compound  space group  case  method  remark  result
zinc-blende AlAs  -  substitutional Te on the As site paired with substitutional Si on the Al site, charge 0, atom: Al with 3 As at 2.44 to 2.45 Å and 1 Te at 2.64 Å, 2.6 Å from the defect  r2SCAN ΔSCF  such values missed their lab check, which had only other elements; one k-point can split like atoms by about 0.3 eV  change in aluminum 2p binding energy from its perfect-crystal value 0.13 eV; initial-state Al 2p binding-energy shift with respect to the pristine crystal 0.15 eV; screening contribution to the Al 2p binding-energy shift with respect to the pristine crystal -0.02 eV
Al₂O₃ film on a cation-terminated (001) In₀.₅Ga₀.₅As substrate  -  Al atom (bonded to 4 O at 1.71 to 1.80 Å; 1.8 Å from the defect's centre; 1.8 Å into the amorphous Al2O3 from the interface) at an O vacancy (charge 0; at the interface) in a stack  PBEsol ΔSCF on HSE06 geometries  atoms' shifts narrowly missed their lab check; one small model of the interface; the alloy is an ordered stand-in; includes a wider rearrangement of the stack; its carriers may lie in a trap of the stack's own; atoms move off their sites; the frozen core made Al's shifts 12% off in test molecules  change in the same atom's Al 2p binding energy on introducing the defect 0.64 eV; initial-state Al 2p binding energy shift relative to the same atom in the defect-free structure 0.60 eV; Al 2p chemical shift due to final-state effects, relative to the same atom in the defect-free system 0.04 eV
amorphous Al2O3 on amorphous InGaZnO4  -  Al atom (bonded to 5 O at 1.75 to 2.06 Å; 2.1 Å from the defect's centre; 5.1 Å into the amorphous Al2O3 from the interface) at an O vacancy (charge +2; 4.3 Å into the amorphous Al2O3 from the interface) in a stack  HSE06 ΔSCF  atoms' shifts narrowly missed their lab check; one small model of the interface; includes a wider rearrangement of the stack; the frozen core made Al's shifts 12% off in test molecules  Al 2p BE shift (reference: mean peak position inside the amorphous Al₂O₃, defect absent) 0.58 eV
rhombohedral LaAlO3  R-3c  Ni on Al's site, charge +1, atom: Al with 6 O at 1.87 to 1.98 Å, 3.8 Å from the defect  PBEsol ΔSCF on r2SCAN geometries  such values missed their lab check, which had only other elements  change in aluminum 2p binding energy from its perfect-crystal value 0.17 eV
cubic ZnS  -  S vacancy paired with substitutional Al on the Zn site, charge -1, atom: Al with 3 S at 2.32 to 2.43 Å and 1 Zn at 2.49 Å, part of the defect  PBEsol ΔSCF on r2SCAN geometries  such values missed their lab check, which had only other elements  ΔEB(Al 2p) relative to Al_Zn (q = +1) -1.61 eV
β-Ga₂O₃(2̄01) capped with amorphous Al₂O₃  -  Al atom (bonded to 4 O at 1.85 to 1.93 Å; 1.7 Å from the defect's centre; 4.1 Å into the amorphous Al2O3 from the interface) at an O vacancy (charge 0; 4.4 Å into the amorphous Al2O3 from the interface) in a stack  PBEsol ΔSCF on HSE06 geometries  atoms' shifts narrowly missed their lab check; one small model of the interface; the glass has partly ordered; the frozen core made Al's shifts 12% off in test molecules  change in the same atom's Al 2p binding energy on introducing the defect -0.55 eV; initial-state Al 2p binding energy shift relative to the same atom in the defect-free structure 0.26 eV; Al 2p chemical shift due to final-state effects, relative to the same atom in the defect-free system -0.81 eV
baddeleyite-type HfO₂  -  substitutional La on the Hf site paired with substitutional Al on the Hf site, charge -2, atom: Al with 6 O at 1.83 to 2.15 Å, part of the defect  PBEsol ΔSCF on r2SCAN geometries  such values missed their lab check, which had only other elements  ΔEB(Al 2p) relative to Al_Hf (q = -1) -0.45 eV
Al2O3 on Si(001)  -  Al atom (bonded to 5 O at 1.75 to 1.98 Å; 2.5 Å from the defect's centre; 2.0 Å into the amorphous Al2O3 from the interface) at an O vacancy with added 2 H (charge +2; 1.0 Å into the amorphous Al2O3 from the interface) in a stack  r2SCAN ΔSCF on HSE06 geometries  atoms' shifts narrowly missed their lab check; one small model of the interface; includes a wider rearrangement of the stack; the passivant doesn't stay bonded at the defect; the frozen core made Al's shifts 12% off in test molecules  change in the same atom's Al 2p binding energy on introducing the defect 0.36 eV
amorphous Al2O3 between TiN(001) electrodes with 5.2 more O per nm²  -  Al atom (bonded to 4 O at 1.70 to 1.79 Å; bonded to the added O; 2.8 Å into the amorphous Al2O3 from the electrode's outer plane) at interstitial O (1.7 Å into the amorphous Al2O3 from the electrode's outer plane) in a stack  PBEsol ΔSCF on r2SCAN geometries  atoms' shifts narrowly missed their lab check; one small model of the interface; the stack has a lower, rebuilt form; includes a wider rearrangement of the stack; atoms move off their sites; the shift's zero is unsure by a few tenths of an eV; the frozen core made Al's shifts 12% off in test molecules  Al 2p core-level shift relative to the mean binding energy 3 to 5.5 Å from the metal in defect-free amorphous Al₂O₃ -0.99 eV; initial-state Al 2p binding-energy shift with respect to the mean peak position 3–5.5 Å from the metal in amorphous Al₂O₃ without the defect -0.79 eV; final-state component of the Al 2p CLS vs. the mean line in defect-free a-Al₂O₃ at 3–5.5 Å from the metal -0.20 eV
Al₂O₃ on (0001)-oriented GaN  -  Al atom (bonded to 4 O at 1.66 to 1.92 Å; 2.3 Å from the defect's centre; 4.2 Å into the amorphous Al2O3 from the interface at the N face (000-1) of GaN) at interstitial H (charge +1; 2.1 Å into the amorphous Al2O3 from the interface at the N face (000-1) of GaN) in a stack  r2SCAN ΔSCF on HSE06 geometries  atoms' shifts narrowly missed their lab check; one small model of the interface; the glass has partly ordered; includes a wider rearrangement of the stack; the frozen core made Al's shifts 12% off in test molecules  Al 2p BE shift (reference: mean peak position inside the amorphous Al₂O₃, defect absent) 0.25 eV
amorphous Al2O3 between TaN(001) electrodes with 4.8 more O per nm²  -  Al atom (bonded to 5 O at 1.75 to 1.99 Å; bonded to the added O; 3.8 Å into the amorphous Al2O3 from the electrode's outer plane) at interstitial O (2.0 Å into the amorphous Al2O3 from the electrode's outer plane) in a stack  r2SCAN ΔSCF  atoms' shifts narrowly missed their lab check; one small model of the interface; the stack has a lower, rebuilt form; includes a wider rearrangement of the stack; atoms move off their sites; the frozen core made Al's shifts 12% off in test molecules  change in the same atom's Al 2p binding energy on introducing the defect -0.73 eV
Al₂O₃ on (0001)-oriented Al₀.₂₅Ga₀.₇₅N  -  Al atom (bonded to 5 O at 1.81 to 1.98 Å and 1 F at 2.10 Å; bonded to the added F; 1.8 Å into the amorphous Al2O3 from the interface at the Ga face (0001) of Al0.25Ga0.75N) at an O vacancy with added F (charge +1; 0.8 Å into the amorphous Al2O3 from the interface at the Ga face (0001) of Al0.25Ga0.75N) in a stack  HSE06 ΔSCF  atoms' shifts narrowly missed their lab check; one small model of the interface; the glass has partly ordered; the frozen core made Al's shifts 12% off in test molecules; includes this model's interface dipole  Al 2p binding energy shift referenced to the average in the interior of defect-free Al₀.₂₅Ga₀.₇₅N 1.70 eV